Task: estimate the DFT (PBE) result for the (11-20) surface of GaAlSb2 (R3m) (6.6 Å film).
Answer: electron affinity 4.67 eV

Q: What does DFT (PBE) give for the hexagonal PdAg3(11-20) surface (P-6m2, hexagonal) (slab thickness = 4.2 Å)?
A: The calculated Eg is 0.00 eV.

Task: estimate the DFT (PBE) result for CuPt (P4/mmm).
Answer: density 15.46 g/cm³, nearest-neighbor distance averaged over all atoms 2.668 Å, Pt–neighbour distance averaged over the 12 closest atoms 2.701 Å and Cu–neighbour distance averaged over the 12 closest atoms 2.701 Å
As measured, CuPt (hongshiite, R-3m) has a density of 15.63 g/cm³.

Q: What does DFT-LDA give for a (11-20) slab of rhombohedral zinc silicon nitride (ZnSiN2) (R-3m, rhombohedral) (slab thickness = 4.2 Å)?
A: The workfunction is 4.65 eV.

Q: What does vdW-DF2 give for a neutral Al monovacancy in tetragonal TiRhCoAl (P4mm, tetragonal) (cell size N_atoms = 32)?
A: The mean density of states in a window of roughly ±0.4 eV centred on EF is 0.567 states/eV per atom.

Task: estimate the DFT (PBEsol) result for a neutral Ge monovacancy (site 2 of 3) in monoclinic SiGe (Cm, monoclinic) (32-atom supercell, Ge-rich conditions).
Answer: E_form 2.83 eV

Q: What does rev-vdW-DF2 give for a neutral Se monovacancy (site 2 of 3) in trigonal W2Se3Te (P3m1, trigonal) (24 atoms per supercell, pure elements as reference)?
A: The E_form is 3.13 eV.

Task: estimate the r2SCAN meta-GGA result for a neutral O monovacancy (4-fold site) in rhombohedral Zn2Ti3O8 (R-3m, rhombohedral) (26 atoms per supercell, pure elements as reference) (remark: doubtful: it includes the strain energy of another functional's geometry).
Answer: E_form 5.96 eV